Computed values

[PET-OMat-S (machine-learned potential)] Mn2C (P63/mmc, #194), same cell size and shape as Mn2N: elastic stiffness constant C44 = 205.9 GPa, Poisson's ratio (Voigt–Reuss–Hill average) = 0.202, isotropic aggregate VP = 8.616 km s⁻¹, polycrystalline transverse sound velocity = 5.263 km s⁻¹, Debye temperature from elastic constants = 839.1 K